Calculated properties

formula & space group & system & functional & remark & result \\
\hline
AuCuAgS2 & P4/mmm & 1 + 1 superlattice & PBEsol & - & density of states within about 0.4 eV of the Fermi level 0.213 states/eV per atom \\
intermetallic W2Ag2CuAl3 & P4mm & - & PET-MAD-S 1.6 (machine-learned potential) & - & volume 15 Å³/atom \\
scandium rhodium nickel carbide ScRh2NiC & P4/mmm & - & SevenNet-0 (machine-learned potential) & - & elastic constant C44 23.04 GPa; highest zone-centre vibration of the computed cell 434.9 cm⁻¹; Poisson's ratio (Hill average) 0.413; longitudinal speed of sound in a polycrystal 5.516 km/s; transverse speed of sound in a polycrystal 2.118 km/s; elastic Debye temperature 302.5 K \\
KRbTiCl5 & Pmm2 & 2 + 2 superlattice & r2SCAN & - & net moment 0.1 μB/atom \\
AsB2P & P-4m2 & 1 + 1 superlattice & DD-PBE0 & - & median energy of the optical transitions 6.561 eV \\
intermetallic BaAu2AlGa & P21/m & 2 + 2 superlattice & r2SCAN & doubtful: differences from other cells or methods may come from unequal k-meshes, smearings or other settings & density of states within about 0.4 eV of the Fermi level 0.495 states/eV per atom \\
SnGeTe2 & - & sheet, two layers, parallel, Sn over a deeper Te & rev-vdW-DF2 & - & density of states within about 0.2 eV of the Fermi level 0.259 states/eV per atom; binding energy of the two layers 0.417 J/m² \\
cadmium scandium nitride Cd2ScN & R-3m & - & PBEsol & - & energy of formation 0.3 eV/atom \\
GeHf2N4O2Zr & P4mm & 2 + 2 superlattice & PET-OMat-S (machine-learned potential) & - & volume 17 Å³/atom \\
intermetallic CoAg2NiAl4 & Pmmm & - & MACE-MPA-0 (machine-learned potential) & - & bulk modulus 124 GPa \\
Nb5V5Pd2 & Pmmm & 1 + 1 superlattice & SCAN & doubtful: it includes the strain energy of another functional's geometry & energy of formation 0.0 eV/atom \\
Bi2CaCdN2Sr4 & P4/mmm & 1 + 1 superlattice & PET-MAD-S 1.6 (machine-learned potential) & - & shear modulus (Hill average) 37.74 GPa; Young's modulus (Hill average) 90.28 GPa; elastic constant C11 98.45 GPa; elastic constant C12 14.41 GPa; elastic constant C13 29.39 GPa; elastic constant C33 104.4 GPa \\